Calculated properties

We ran PBEsol on V4AgTe8 (F-43m) and found that its softest optical mode frequency at q = 0 (negative if unstable) is 63.98 1/cm.

When a (100)-oriented surface of Sr2HfTe4 (Pbam) (8.2 Å slab) is calculated with LDA (remark: doubtful: it includes the strain energy of another functional's geometry), the surface energy σ is 0.59 J m-2.

We ran r2SCAN on a sheet of CoTeBr (Pmmn) (2 layers) and found that its magnetization M is 0.04 μB/atom.

We ran r2SCAN on a (110)-oriented surface of BeSnSb2 (I-42d) (10.7 Å slab) and found that its average nearest-neighbor distance is 2.535 angstrom, its vertical distance between the film's topmost and bottommost nuclei is 9.236 angstrom and its closest atom–atom distance is 2.410 angstrom.

We ran HSE06 on a (001)-oriented surface of pyrite-type lithium superoxide (9.6 Å slab) and found that its electron affinity χ is 4.31 eV.

We ran MACE-MPA-0 (machine-learned potential) on YNi2Ga (R-3m) and found that its bulk elastic modulus is 95 GPa.

When a (101)-oriented surface of cobalt distannide (I4/mcm) (4.1 Å slab) is calculated with r2SCAN+rVV10 (remark: doubtful), the vacuum work function is 4.41 eV.

When a neutral Mg-on-Ga antisite in MgRuNiGa (F-43m) (32-atom cell) is calculated with vdW-DF-cx, the density of states N(E) averaged over approximately EF ± 0.4 eV is 0.514 states/eV per atom.

When a (100)-oriented surface of plattnerite (plumbic oxide) (5.0 Å slab) is calculated with PET-OMat-S (machine-learned potential), the surface energy σ is 0.69 J m-2.

We ran LDA (VWN) on ordered Cu4Sn0.5Ge0.5 (P422) and found that its calculated band gap is 0.00 eV.

When La6As3BiSb2 (C2/m) is calculated with SevenNet-l3i5 (machine-learned potential), the bulk elastic modulus is 54 GPa.

We ran optB88-vdW on the Si_Ge defect in BaAl2Ge2 (I4/mmm) (1 out of 10) and found that its density of states N(E) averaged over approximately EF ± 0.4 eV is 0.242 states/eV per atom.

When the Ta_Ti defect in spinel titanium disulphide (1 out of 16) is calculated with PBEsol, the calculated gap between the highest occupied and lowest unoccupied levels is 0.000 eV.

We ran PBEsol+D3(BJ) on CdZn4S2Te3 (R3m) and found that its calculated minimum direct band gap is 0.531 eV.

When calcium thiosilicate (Fddd) is calculated with GW (G0W0@PBEsol), the calculated minimum direct band gap is 4.367 eV.

When the neutral V_Ga defect in Ti2Rh2Ni2GaAl (P-4m2) (vs. pure elements, 32 atoms/cell) is calculated with r2SCAN+SOC, the formation energy is 2.52 eV.

When the P_O defect (site 2 of 3) in Cs3HSe2O8 phase III (12.5% P doping) is calculated with LDA, the net spin magnetic moment per cell is 1 μB and the largest single-site spin moment (m_max) is 0.315 μB.

When MgLaAgIn (F-43m) is calculated with HLE17, the density of states N(E) averaged over approximately EF ± 0.4 eV is 1.032 states/eV per atom.

We ran r2SCAN on Ni7Cu5 (Pmm2) and found that its heat of formation is 0.04 eV atom⁻¹.

When the neutral V_Yb defect in YbNi2 (Fd-3m) (24 atoms per supercell) is calculated with HSE06, the spin polarization ratio near the Fermi energy is -43.42 %, the net spin magnetic moment per cell is 7.444 μB and the largest single-site spin moment (m_max) is 0.976 μB.

When the neutral V_Hf defect (3-fold site) in Hf3C2Sb (P63/mmc) (48 atoms per supercell) is calculated with r2SCAN+D3(BJ)+SOC, the density of states N(E) averaged over approximately EF ± 0.4 eV is 0.321 states/eV per atom.

When the neutral V_Rb defect (10-fold site) in Rb5CoTeO2 (P4/mmm) (vs. pure elements, 36 atoms/cell) is calculated with r2SCAN+rVV10, the formation energy is 1.21 eV.

When CrMnRuSb (F-43m) is calculated with PBEsol (remark: doubtful), the softest optical mode frequency at q = 0 (negative if unstable) is 197.2 1/cm.

In the lab, GaF3 (rhombohedral, R-3c) shows a band gap of 9.6 eV. When gallium(III) fluoride (R-3m) is calculated with HSE06, the calculated band gap is 6.99 eV.